First-principles data

r2SCAN run on cubic Dy4AsS3 (No. 221) finished: cell volume per atom = 21.8 Å³/atom
linear response in PBEsol run on cubic In3S4 (No. 227) finished: electron-phonon interaction constant λ = 1.20